{"formula": "α-GeTe", "case": "Si substitutional on Ge (Si_Ge), Δμi = 0 for all elements, relative to the elemental phases", "xc": "rev-vdW-DF2 with HSE06 band edges", "remark": "not checked against measurements", "ΔHf (EF = E_VBM + Eg/2) [eV]": 0.62, "lowest-formation-energy charge state at midgap [e]": 0.00}
{"formula": "alpha-Ge", "case": "W interstitial defect (W_i), Δμi = 0 for all elements, relative to the elemental phases", "xc": "r2SCAN with HSE06 band edges", "remark": "an unsure finite-size correction; a lower state may be missing; not checked against measurements", "ΔHf (EF = E_VBM + Eg/2) [eV]": 5.22, "lowest-formation-energy charge state at midgap [e]": 1}
{"formula": "t-ZrO2", "case": "Mg substitutional on Zr (Mg_Zr), Δμi = 0 for all elements, relative to the elemental phases", "xc": "r2SCAN with HSE06 band edges", "remark": "not checked against measurements", "ΔHf (EF = E_VBM + Eg/2) [eV]": 4.31, "lowest-formation-energy charge state at midgap [e]": -2}
{"formula": "ordered Ga0.125Al0.875N", "sg": "Cm", "case": "Cd substitutional on Ga (Cd_Ga), ordered alloy, elemental reference states for all atomic chemical potentials", "xc": "rev-vdW-DF2 with HSE06 band edges", "remark": "not converged with the cell's size; not checked against measurements", "ΔHf (EF = E_VBM + Eg/2) [eV]": 3.04, "lowest-formation-energy charge state at midgap [e]": -1}
{"formula": "CuAu-ordered Ga0.5Al0.5As", "case": "Ge substitutional on Al (Ge_Al), ordered alloy, elemental reference states for all atomic chemical potentials", "xc": "r2SCAN with HSE06 band edges", "remark": "not checked against measurements", "ΔHf (EF = E_VBM + Eg/2) [eV]": 1.49, "lowest-formation-energy charge state at midgap [e]": 1}
{"formula": "Si2ON2", "sg": "Cmc21", "case": "interstitial Pt, with the pure elements as reservoirs", "xc": "HSE06", "remark": "a lower state may be missing; a hybrid suits this metal reservoir poorly; not checked against measurements", "ΔHf (EF = E_VBM + Eg/2) [eV]": 4.30, "lowest-formation-energy charge state at midgap [e]": 0.00, "formation energy (charge +2, Fermi level at VBM) [eV]": 0.40, "formation energy (charge +1, Fermi level at VBM) [eV]": 1.77, "formation energy (charge 0, Fermi level at VBM) [eV]": 4.30, "formation energy (charge -2, Fermi level at VBM) [eV]": 13.29}
{"formula": "cubic perovskite SrTiO3", "case": "Co substitutional on Ti (Co_Ti), Δμi = 0 for all elements, relative to the elemental phases", "xc": "r2SCAN with HSE06 band edges", "remark": "not checked against measurements", "ΔHf (EF = E_VBM + Eg/2) [eV]": 7.12, "lowest-formation-energy charge state at midgap [e]": -1}
{"formula": "monoclinic Ga2O3", "case": "Na interstitial defect (Na_i), Δμi = 0 for all elements, relative to the elemental phases", "xc": "r2SCAN with HSE06 band edges", "remark": "a lower state may be missing; not checked against measurements", "ΔHf (EF = E_VBM + Eg/2) [eV]": 0.22, "lowest-formation-energy charge state at midgap [e]": 1}
{"formula": "2H-MoS2", "case": "Sb substitutional on S (Sb_S), Δμi = 0 for all elements, relative to the elemental phases", "xc": "rev-vdW-DF2 with HSE06 band edges", "remark": "not converged with the cell's size; not checked against measurements", "ΔHf (EF = E_VBM + Eg/2) [eV]": 1.90, "lowest-formation-energy charge state at midgap [e]": -1}
{"formula": "cubic CdS", "sg": "F-43m", "case": "Si substitutional on Cd (Si_Cd), Δμi = 0 for all elements, relative to the elemental phases", "xc": "r2SCAN with HSE06 band edges", "remark": "not checked against measurements", "ΔHf (EF = E_VBM + Eg/2) [eV]": 0.39, "lowest-formation-energy charge state at midgap [e]": 2}
{"formula": "cadmoselite (CdSe)", "case": "Sb substitutional on Se (Sb_Se), Δμi = 0 for all elements, relative to the elemental phases", "xc": "r2SCAN+rVV10 with HSE06 band edges + a polaron self-interaction correction", "remark": "not checked against measurements", "ΔHf (EF = E_VBM + Eg/2) [eV]": 2.48, "lowest-formation-energy charge state at midgap [e]": 0.00}
{"formula": "α-AlF3", "sg": "R-3c", "case": "Zr substitutional on Al (Zr_Al), Δμi = 0 for all elements, relative to the elemental phases", "xc": "rev-vdW-DF2 with HSE06 band edges", "remark": "not checked against measurements", "ΔHf (EF = E_VBM + Eg/2) [eV]": -0.30, "lowest-formation-energy charge state at midgap [e]": 1}
{"formula": "1T-HfS2", "sg": "P-3m1", "case": "P interstitial defect (P_i), Δμi = 0 for all elements, relative to the elemental phases", "xc": "r2SCAN+rVV10 with HSE06 band edges", "remark": "a lower state may be missing; the guest may have taken a host atom's site; not checked against measurements", "ΔHf (EF = E_VBM + Eg/2) [eV]": 1.20, "lowest-formation-energy charge state at midgap [e]": 3}
{"formula": "hexagonal GaN", "case": "C substitutional on Ga (C_Ga), Δμi = 0 for all elements, relative to the elemental phases", "xc": "HSE06", "remark": "not checked against measurements", "ΔHf (EF = E_VBM + Eg/2) [eV]": 4.43, "lowest-formation-energy charge state at midgap [e]": 1, "formation energy (charge +1, Fermi level at VBM) [eV]": 2.82}
{"formula": "monoclinic HfO2", "sg": "P21/c", "case": "K on Hf's site, with the pure elements as reservoirs", "xc": "r2SCAN with HSE06 band edges", "remark": "not checked against measurements", "ΔHf (EF = E_VBM + Eg/2) [eV]": 9.00, "lowest-formation-energy charge state at midgap [e]": -3}
{"formula": "B-Nb2O5", "sg": "C2/c", "case": "Na interstitial defect (Na_i), Δμi = 0 for all elements, relative to the elemental phases", "xc": "rev-vdW-DF2 with HSE06 band edges", "remark": "a lower state may be missing; not checked against measurements", "ΔHf (EF = E_VBM + Eg/2) [eV]": -2.08, "lowest-formation-energy charge state at midgap [e]": 1}